[r²SCAN+U] NiMn2(PO4)3 (C2): ΔE to next VB (same spin) = 0.73 eV
[r²SCAN+rVV10] potassium hexachlororuthenate(IV) (C2/m): ΔE to next VB (same spin) = 0.09 eV
[r²SCAN+U] CaCrO3 (P-1): ΔE to next VB (same spin) = 0.01 eV
[r²SCAN+rVV10] C6H4FeN3O4S (P-1): ΔE to next VB (same spin) = 0.34 eV